Calculated properties

| Crystal | Space group | System | Method | Remark | Result |
|---|---|---|---|---|---|
| Cd3Hg3S4Se2 | No. 156 | v_S^0 (site 1 of 4), 36-atom supercell, elemental reference states | HSE06 | doubtful: it includes the strain energy of another functional's geometry | defect formation energy 1.62 eV |
| ZrMoS2Te2 | No. 8 | Ta_Zr, 16.7% Ta doping | r²SCAN+D3(BJ) | - | lattice constant a 13.20 Å; lattice constant b 3.507 Å; lattice constant c 6.133 Å; mean distance from the doped site to its 3 nearest neighbours 2.436 Å; change in volume per atom -0.949 % |